First-principles data

crystal, case, functional, remark, result
diffusion of subsurface O toward the Al/Ru-terminated RuAl(110) surface, "the most weakly bound atom of an adsorbed layer of 5.3 O atoms/nm² (4 per cell), with the others left on the surface, from its most stable site 2.15 to 4.3 Å deep to that up to 2.15 Å deep", rev-vdW-DF2, not checked against measurements, overall ΔE‡ (no ZPE correction) 1.09 eV; shift in activation energy due to zero-point vibrations -0.02 eV; pre-exponential factor at 300 °C 7.5e+12 s⁻¹
inward diffusion of F at the Rh(100) surface, "1.7 F atoms/nm², from its most stable site on the surface to that 2.15 to 4.3 Å deep", r²SCAN+rVV10 on rescaled rev-vdW-DF2 geometries, not checked against measurements; the saddle leads to a state with a displaced host atom, overall ΔE‡ (no ZPE correction) 5.40 eV
"Si0.5Ge0.5(100)-(2×1), with one H on each dimer atom", "etch step (*Si)2(*SiH)GeH → the surface without it + GeH2(g) (GeH2 leaving, with its neighbour's H), at the Ge that starts bonded to H at 1.54, Si at 2.40, Si at 2.41 and Si at 2.44 Å, whose 2.41 Å bond breaks, whose 2.40 Å bond breaks, whose 2.44 Å bond breaks, 1.22 nm² cell", RPBE//r²SCAN+rVV10, r2SCAN+rVV10 missed its lab check on barriers; for the first to leave a perfect terrace; one random arrangement of the alloy; other bonds change too; the products lie above the transition state; the saddle covers only part of the step, "ΔE_overall (maximum of later-state minus earlier-state energy, incl. desorption) 4.41 eV"
"hydroxylated monoclinic ZrO2(-111), with 2.3 terminal OH, 2.3 bridging OH and 2.3 H2O per nm²", "reaction O-H* + Hf(NEtMe)4 → O-Hf(NEtMe)3* + HNEtMe (first ligand exchange), 1.33 nm² cell", rev-vdW-DF2//r²SCAN+rVV10, "r2SCAN+rVV10 missed its lab check on barriers; a higher saddle may lie on the way; the path ends above the lowest product, and the step's own rise may be far lower; the saddle covers only a later part of the step", "ΔE‡_overall, largest rise from any state to a subsequent one, desorption step included 0.39 eV"
InF3(01-12), "ligand transfer F* + BCl3 → Cl* + BFCl2, which hands Cl to a top In atom (originally bonded to 6 F), 1.17 nm² cell", RPBE//r²SCAN+rVV10, r2SCAN+rVV10 missed its lab check on barriers; a lower path may exist; a more strongly bound state lies off this path; the saddle may be that of another motion, "max_(i<j) (Ej − Ei) along the reaction path, including desorption 0.36 eV"
(111) surface of palladium carrying 3.8 Br per nm² on the terrace, "etch step *PdBr + *Br → PdBr2(g) (the Pd is an adatom, and takes Br from the terrace), 1.05 nm² cell", RPBE//r²SCAN+rVV10, not checked against measurements; its electronic state is in doubt; the open-shell product is less sure; the saddle may be that of another motion, "max_(i<j) (Ej − Ei) along the reaction path, including desorption 1.98 eV"
fivefold site on the (01-12) surface of GaF3, "ligand transfer F* + B(CH3)3 → CH3* + BF(CH3)2, which hands CH3 to a top Ga atom (originally bonded to 5 F), 2.01 nm² cell", rev-vdW-DF2//r²SCAN+rVV10, r2SCAN+rVV10 missed its lab check on barriers; a lower path may exist; a more strongly bound state lies off this path, "max_(i<j) (Ej − Ei) along the reaction path, including desorption 0.90 eV"
outward migration of boron at Cu(100), "1.7 B atoms/nm², from its most stable site 2.15 to 4.3 Å deep to that up to 2.15 Å deep", BEEF-vdW on rescaled rev-vdW-DF2 geometries, "not checked against measurements; a whole plane shifted sideways, so it may depend on the slab's size", overall ΔE‡ (no ZPE correction) 0.60 eV
α-cristobalite SiO2(101) with a single-silanol surface concentration of 4.9 × 10¹⁴ cm⁻², "reaction O-SiH2(NHtBu)* + OH → O-SiH(NHtBu)* + H2O (hydrogen abstraction by a radical; following O-H* + SiH2(NHtBu)2 → O-SiH2(NHtBu)* + tBuNH2; the grafted Si is bonded to one O of the surface), 1.63 nm² cell", HSE06-D3(BJ)//r²SCAN+rVV10 with a CCSD(T) cluster correction, not checked against measurements; no saddle was found, "effective activation barrier E_eff (maximum height of any state above any preceding state, desorption included) 0.11 eV"
hydroxylated wurtzite ZnO(0001) surface with a bridging OH density of 5.6 nm⁻², "reaction O-H* + Sn(iPr)(NMe2)3 → O-Sn(iPr)(NMe2)2* + HNMe2 (first ligand exchange), 1.08 nm² cell", rev-vdW-DF2//r²SCAN+rVV10, "r2SCAN+rVV10 missed its lab check on barriers; the path ends above the lowest product, and the step's own rise may be far lower; the polar slab has an unscreened field", "ΔE‡_overall, largest rise from any state to a subsequent one, desorption step included 0.59 eV"
β-ZrF4(100) decorated with a single ZrF4 unit, "ligand transfer F* + BCl3 → Cl* + BFCl2, which hands Cl to the added Zr atom (originally bonded to 6 F), 1.54 nm² cell", RPBE//r²SCAN+rVV10, r2SCAN+rVV10 missed its lab check on barriers; a more strongly bound state lies off this path, "max_(i<j) (Ej − Ei) along the reaction path, including desorption 0.43 eV"
inward diffusion of S at the Si/Ti-terminated TiSi(210) surface, "axes b < c < a, 1.0 S atoms/nm², from its most stable site on the surface to that up to 2.15 Å deep", rev-vdW-DF2, not checked against measurements; the saddle leads to a state with a displaced host atom, overall ΔE‡ (no ZPE correction) 3.78 eV; shift in activation energy due to zero-point vibrations 0 eV; pre-exponential factor at 300 °C 2.6e+12 s⁻¹
inward H transport at the tetragonal MoSi2(110) surface terminated by both Mo and Si, "1.9 H atoms/nm², from its most stable site on the surface to that up to 2.15 Å deep", BEEF-vdW on rescaled rev-vdW-DF2 geometries, not checked against measurements, overall ΔE‡ (no ZPE correction) 1.38 eV
amorphous AlOF (a-AlOF), "ligand transfer F* + HCOOH → HCOO* + HF, which hands HCOO to a top Al atom (originally bonded to 4 F and 2 O), 1.39 nm² cell", RPBE//r²SCAN+rVV10, r2SCAN+rVV10 missed its lab check on barriers; a higher saddle may lie on the way; one site of one small amorphous model; other bonds change too; the barrier may be largely the molecule's release from another site; the product has a lower form; the starting site has a lower form, "max_(i<j) (Ej − Ei) along the reaction path, including desorption 2.91 eV"
bare GeO2 rutile (110), "etch step *OH + *OH → *O + H2O(g) (H2O forming from OH and a neighbouring OH; once the site has reacted with 2 HCl), 1.07 nm² cell", r²SCAN+rVV10, not checked against measurements; a better way to the gas may need less; sensitive to the slab's thickness; the initial surface may have a lower form, "ΔE_overall (maximum of later-state minus earlier-state energy, incl. desorption) 3.43 eV"
N migration (outward) at Al3Ti(110) (Al termination), "1.4 N atoms/nm², from its most stable site up to 2.15 Å deep to that on the surface", BEEF-vdW on rescaled rev-vdW-DF2 geometries, not checked against measurements, overall ΔE‡ (no ZPE correction) 0.97 eV
inward diffusion of F at the Ni/Si-terminated NiSi(111) surface, "axes b < a < c, 1.3 F atoms/nm², from its most stable site on the surface to that up to 2.15 Å deep", r²SCAN+rVV10 on rescaled rev-vdW-DF2 geometries, "not checked against measurements; a whole plane shifted sideways, so it may depend on the slab's size; the saddle leads to a state with a displaced host atom", overall ΔE‡ (no ZPE correction) 3.94 eV
N diffusion into the Nb(110) surface, "1.6 N atoms/nm², from its most stable site on the surface to that up to 2.15 Å deep", RPBE on rescaled rev-vdW-DF2 geometries, the same calculation in rev-vdW-DF2 missed its lab check, overall ΔE‡ (no ZPE correction) 1.25 eV